rhombohedral Bi2Te3 (space group R-3m), nitrogen substitutional on tellurium, on the 6c site with 3 Bi + 2 Te neighbours at a mean 3.36 Å by r²SCAN+rVV10 → Bader charge of the N atom in charge state -1 -1.33 e